First-principles data

r2SCAN gives the (103) face of NdCu2Si2 (space group I4/mmm) a surface energy of 1.35 J/m². PBEsol gives the (010) face of Cs2Rh2PtGe3 (space group Cmcm) a surface energy of 0.13 J/m².